Computed values

Crystal	System	Method	Isotope shift of the harmonic wavenumber (¹⁵N in place of ¹⁴N at the defect's N) [cm-1]	Isotope shift of the harmonic wavenumber (¹³C in place of ¹²C at the defect's C) [cm-1]	Isotope shift of the harmonic wavenumber (³⁰Si in place of ²⁸Si at a Si 1.77 Å from the defect's C) [cm-1]
c-Si	carbon-nitrogen pair (C_{i}–N_{i}), charge -1, Cs symmetry, local vibrational mode: the highest of 6, mainly a stretch of Si-C	r²SCAN	-3.6	-34.1	-2.5